When SrCu₄In (F-43m) (cell parameters taken from CaCu₄In) is calculated with rev-vdW-DF2, the electronic density of states near the Fermi level (within about 0.2 eV) is 0.443 states/eV per atom.
When Y2Ag (I4/mcm) is calculated with rev-vdW-DF2, the electronic density of states near the Fermi level (within about 0.2 eV) is 1.904 states/eV per atom.
When Ta₃W₂Mo (Cmm2) is calculated with HISS, the electronic density of states near the Fermi level (within about 0.2 eV) is 0.598 states/eV per atom.
When Sc₃HfN₄ (Cmmm) is calculated with r2SCAN, the electronic density of states near the Fermi level (within about 0.2 eV) is 0.141 states/eV per atom.
When NiAg₂Sn₂ (P-6m2) is calculated with HSE06, the electronic density of states near the Fermi level (within about 0.2 eV) is 0.286 states/eV per atom.
When TaGe₂ (tantalum digermanide) (Fddd) is calculated with r²SCAN+SOC, the electronic density of states near the Fermi level (within about 0.2 eV) is 0.301 states/eV per atom.
When CaCu₄In (F-43m) (uniaxially strained by +1.5% along [001]) is calculated with PBEsol, the electronic density of states near the Fermi level (within about 0.2 eV) is 0.478 states/eV per atom, the E_strained − E_unstrained is 1.087 meV per atom and the axial stress under uniaxial loading (tensile positive) is 1.500 GPa.
When Mg₂TaIn (P4/mmm) is calculated with LDA, the electronic density of states near the Fermi level (within about 0.2 eV) is 0.391 states/eV per atom and the avg. Fermi velocity v_F is 4.895 10⁵ m/s.
We ran LDA on TaNi2Al (Fm-3m) (on the lattice of TaNi2Ga) and found that its electronic density of states near the Fermi level (within about 0.2 eV) is 0.554 states/eV per atom, its avg. Fermi velocity v_F is 3.623 10⁵ m/s and its largest local magnetic moment (spin contribution) is 0.000 Bohr magnetons.
When CuAuSn (I4/mmm) is calculated with HSE06, the electronic density of states near the Fermi level (within about 0.2 eV) is 0.245 states/eV per atom.
We ran HSE06 on CrFe2Pd2 (I4/mmm) and found that its electronic density of states near the Fermi level (within about 0.2 eV) is 0.460 states/eV per atom, its spin polarization near E_F is -57.53 % and its largest local magnetic moment (spin contribution) is 3.419 Bohr magnetons.
When ZnLi₃ (Pm-3m) (cell parameters taken from ZnAg₃) is calculated with PBEsol, the electronic density of states near the Fermi level (within about 0.2 eV) is 0.400 states/eV per atom and the avg. Fermi velocity v_F is 7.727 10⁵ m/s.
We ran SOGGA11 on Ti₂AlC (R-3m) and found that its electronic density of states near the Fermi level (within about 0.2 eV) is 0.379 states/eV per atom and its avg. Fermi velocity v_F is 4.003 10⁵ m/s.
We ran r2SCAN on LiTiZnGa (Pmmm) (cell parameters taken from MgTiZnGa) and found that its electronic density of states near the Fermi level (within about 0.2 eV) is 0.548 states/eV per atom, its avg. Fermi velocity v_F is 3.992 10⁵ m/s, its Drude plasma energy ħω_p averaged over directions is 4.198 eV and its (ρλ)_avg over directions is 13.78 10⁻¹⁶ Ω m².
When Y₂IrRh (Fm-3m) is calculated with HSEsol+SOC, the electronic density of states near the Fermi level (within about 0.2 eV) is 0.277 states/eV per atom and the avg. Fermi velocity v_F is 4.749 10⁵ m/s.
We ran vdW-DF3-opt1 on V3Cu2 (I4/mmm) (at 3 GPa) and found that its electronic density of states near the Fermi level (within about 0.2 eV) is 0.723 states/eV per atom.
When MgCo₂B₂ (I4/mmm) is calculated with r²SCAN+rVV10, the electronic density of states near the Fermi level (within about 0.2 eV) is 0.235 states/eV per atom.
We ran BLYP on Ni₅GeSn (P4/mmm) and found that its electronic density of states near the Fermi level (within about 0.2 eV) is 0.578 states/eV per atom.
When SrNiAuGa (R3m) is calculated with r2SCAN, the electronic density of states near the Fermi level (within about 0.2 eV) is 0.505 states/eV per atom and the avg. Fermi velocity v_F is 6.300 10⁵ m/s.
When Hf₂WB₂ (P4/mbm) is calculated with HSE06, the electronic density of states near the Fermi level (within about 0.2 eV) is 0.352 states/eV per atom.
We ran HSE06 on CaAg₄P₂ (Cmmm) (under biaxial strain of +0.8% in the (001) plane) and found that its electronic density of states near the Fermi level (within about 0.2 eV) is 0.196 states/eV per atom, its E_strained − E_unstrained is 1.077 meV per atom and its average in-plane stress (tensile positive) is 1.077 GPa.
We ran HISS on TiHg (P4/nmm) (remark: doubtful) and found that its electronic density of states near the Fermi level (within about 0.2 eV) is 0.493 states/eV per atom and its avg. Fermi velocity v_F is 4.553 10⁵ m/s.
When L12 TaRh₃ (Pm-3m) is calculated with r²SCAN+SOC, the electronic density of states near the Fermi level (within about 0.2 eV) is 0.486 states/eV per atom and the avg. Fermi velocity v_F is 5.557 10⁵ m/s.
We ran HSEsol on RbLiHgF₆ (P312) and found that its electronic density of states near the Fermi level (within about 0.2 eV) is 0.896 states/eV per atom.